First-principles data

formula, case, functional, remark, result
gas-phase abstraction Si(CH3)3(N(CH3)2) + F → Si(CH2)(CH3)2(N(CH3)2) + HF, -, ωB97X-D3(BJ), -, "C–H bond distance (reacting bond, first reactant) 1.10 angstrom; Mayer bond index for the C-H bond that reacts in the first reactant 0.92; Hirshfeld charge q(C) at the first reactant's reaction site -0.24 e"
interstitial O atom in the vicinity of the a-ZrO2/a-Al2O3 interface, "on the amorphous ZrO2 side of interface 2 at 4.4 Å, 2 O + 1 Zr neighbours in the +2 state and 3 Zr in the -2 state", HISS, one site in one model; includes a wider rearrangement of the stack; the defect moves or rebonds away from this site; its depth differs with its charge; the same calculation in HSE06 missed its lab check, (0/-2) charge transition level above the a-ZrO2 VBM 2.29 eV